At the r²SCAN level, the (111) surface of LiF [Fm-3m] (16.1 Å slab, relaxed in the 1×1 cell, cut between atomic planes 1.15 Å apart, with Li outermost on one side and F on the other, on the side cut with F outermost, for the F atom 2.30 Å below the outermost atom) (remark: a lower structure may be missing; may depend on the slab's thickness) shows an outward relaxation relative to the bulk-terminated position of -0.12 Å, a lateral displacement relative to the bulk-terminated position of 0.00 Å, a q<sub>Bader</sub> of -0.90 e, a minimum F-Li distance of 1.908 Å and a site-resolved magnetic moment of 0.00 Bohr magnetons.
At the r²SCAN level, an O atom (bonded to 3 In and 1 Ga; 3.51 Å from the defect) at interstitial H (charge +1; as a hydroxyl; nearest metals In at 2.5 Å, In at 2.5 Å, In at 2.6 Å, In at 2.9 Å and Ga at 3.0 Å) in amorphous In-Ga oxide (In:Ga = 2:1) (remark: such values missed their lab check; a learned potential made the glass) shows a ¹⁷O C_Q of 3.49 MHz and an asymmetry parameter of the nuclear quadrupole interaction of 0.61.